We ran PW6B95-D3(BJ)//ωB97X-D3(BJ) on the gas-phase formation of Si(CH<sub>2</sub>CH<sub>3</sub>)(CH<sub>3</sub>)<sub>3</sub> and ZnH(C<sub>2</sub>H<sub>5</sub>) from SiH(CH<sub>3</sub>)<sub>3</sub> and Zn(C<sub>2</sub>H<sub>5</sub>)<sub>2</sub> via ligand exchange (remark: not checked against measurements) and found that its activation enthalpy at 298 K (from separated reactants, singlet path) is 135.6 kJ/mol.